With mBEEF, we obtain for the (001) surface of Pt2Ag in P21/m (8.3 Å film) (remark: doubtful: it includes the strain energy of another functional's geometry) a surface energy of 1.30 J/m².
With SevenNet-l3i5 (machine-learned potential), we obtain for a neutral F interstitial defect (Fᵢ) in rubidium tellurate in I4/mmm, No. 139 (vs. pure elements, 35 atoms/cell) a formation energy of -0.80 eV.